Simulation summary

| compound | symmetry | system | theory | computed energy band gap [eV] |
|---|---|---|---|---|
| GaAl2P2As(010) surface | Imm2 | film 5.9 angstroms in thickness | HSE06@PBE | 1.09 |
| SnPtSeS3 | - | 2D form | HSE06@PBE | 1.75 |
| Cd2ZnSTe2(010) surface | Cm | film 4.4 angstroms in thickness | PBE0@PBE | 3.66 |
| Ga2TeSSe | Cc | - | B3LYP | 2.23 |